Computed values

Task: estimate the rev-vdW-DF2 result for Al(iPr-amd)(CH3)2 adsorbed on Al-terminated θ-CuAl2(001) (iPr-amd: N,N'-diisopropylacetamidinate).
Answer: d_min(C–Al), adsorbate C to surface Al 2.15 Å, d_min(N–Al), adsorbate N to surface Al 2.00 Å, r_max(Al–C), adsorbate-internal bonds 2.52 Å, length of the longest C-C bond within the adsorbed species 1.53 Å, r_max(Al–N), adsorbate-internal bonds 2.01 Å and r_max(C–N), adsorbate-internal bonds 1.56 Å